Simulation summary

DFT (r2SCAN) run on Zr8C4O [P-4m2], neutral Zr self-interstitial (Zr_i), 26-atom cell, μ_i = μ_i(pure element) finished: defect formation energy = 5.3 eV
hybrid DFT (HSE06) run on PdPtCu5 [Cm] finished: theoretical E_g = 0.0 eV
hybrid DFT (HSE06) run on Zr2TiPdTe8, neutral Ti antisite on the Zr site (TiZr) (site 1 of 2) in a sheet, 36-atom host supercell finished: theoretical largest eigenvalue gap in the neighborhood of the Fermi level = 0.221 eV, theoretical energy gap between occupied and unoccupied states = 0.221 eV
PBEsol+D3(BJ) run on In5N2P3 [Cm] finished: theoretical energy gap between occupied and unoccupied states = 0.000 eV
PET-OMat-S (machine-learned potential) run on Ti5Ga2Sn [Fmmm], Ge substituting for Sn, 1 in 4 finished: substitutional energy = -0.7 eV
r2SCAN+D3(BJ) run on Bi2Sb2S3Te3 [P2/m] finished: formation energy per atom = -0.3 eV per atom
hybrid DFT (HSE06) run on CoZnSn [Ama2], (100) surface plane, 10.3 Å thick finished: theoretical E_g = 0.0 eV
r2SCAN+SOC run on Ag3SbTe4 [C2/m] finished: electronic density of states near the Fermi level (within about 0.4 eV) = 0.420 states/eV per atom
CHGNet 0.3.0 (machine-learned potential) run on NaCu4S4 [P-3m1], (11-20) surface, 7.5 Å film finished: surface energy = 0.2 J m-2
DFT (r2SCAN) run on Si2GeN4 [P21/m] (remark: doubtful) finished: formation energy per atom = -0.9 eV per atom
PET-OMAD-S (machine-learned potential) run on NaTlCl4 [I41/a] finished: G_H = 3.67 GPa, E_VRH = 10.28 GPa, C11 = 30.68 GPa, C12 = 16.68 GPa, C13 = 11.27 GPa, C33 = 19.45 GPa
DFT (r2SCAN) run on Sc5BiSe4 [Immm], (001) surface plane, 9.7 Å thick finished: surface energy = 0.9 J m-2